Computed values

According to HISS, a Sn₂InY₂(100) slab (P4/mbm) (7.7-Å-thick slab) (remark: doubtful) has a density of states within about 0.2 eV of the Fermi level of 0.346 states/eV per atom.
At the LDA level, Ni₅Ge (Cmmm) shows a density of states within about 0.2 eV of the Fermi level of 1.250 states/eV per atom, a spin polarisation near the Fermi level of -28.60 % and a largest spin moment on one atom of 0.173 μB.
At the GGA-PBEsol level, a Tl₂Pd(101) slab (I4/mcm) (10.9-Å-thick slab) (remark: doubtful) shows a density of states within about 0.2 eV of the Fermi level of 0.496 states/eV per atom.
At the GGA-PBEsol level, an ordered LaGa₀.₅Al₂.₅(010) slab (Amm2) (13.2-Å-thick slab) (remark: doubtful) shows a density of states within about 0.2 eV of the Fermi level of 0.529 states/eV per atom.
According to SG4, Co₂YGe₂ (P4/nmm) has a density of states within about 0.2 eV of the Fermi level of 0.771 states/eV per atom.
According to vdW-DF2, a SnCuZr(11-20) slab (P-6m2) (6.6-Å-thick slab) has a density of states within about 0.2 eV of the Fermi level of 0.807 states/eV per atom.
According to r²SCAN, a PtCoFe(100) slab (I4mm) (5.3-Å-thick slab) has a density of states within about 0.2 eV of the Fermi level of 0.653 states/eV per atom, a spin polarisation near the Fermi level of -56.04 % and a largest spin moment on one atom of 3.126 μB.
According to GGA-PBEsol, the (110) surface of MgHf2Zr (P4mm) (6.6 Å film) has a density of states within about 0.2 eV of the Fermi level of 1.265 states/eV per atom.